{"formula": "orthorhombic barium dichloride", "xc": "derived from HSE06, and from the study of self-trapping (r2SCAN, with the carrier's self-interaction removed), with any spin-orbit correction", "calculated band gap, with any spin-orbit shift, less the depth of the self-trapped hole's level [eV]": 3.34}